wurtzite aluminium nitride (space group #186), gold replacing aluminum (AuAl), charge 0, spin 1, about C1 symmetry, nucleus: Au with 4 N at 2.11 to 2.18 Å, part of the defect and with the most spin; HSE06 (remark: transition-metal guests' couplings missed their lab check; the orbital term is left out, and may be large); ¹⁹⁷Au isotropic hyperfine coupling constant -104 MHz; ¹⁹⁷Au anisotropic hyperfine coupling b (A_∥ = a + 2b) -6.04 MHz
diamond cubic Si (space group Fd-3m), Au on Si's site next to Ga on Si's site, charge 0, spin 1, about C3v symmetry, nucleus: Au with 3 Si at 2.42 Å and 1 Ga at 2.66 Å, part of the defect and with the most spin; PBEsol on HSE06 geometries (remark: transition-metal guests' couplings missed their lab check; the ground state is unsure; the orbital term is left out, and may be large); ¹⁹⁷Au isotropic hyperfine coupling constant -17.7 MHz; ¹⁹⁷Au anisotropic hyperfine coupling b (A_∥ = a + 2b) -8.12 MHz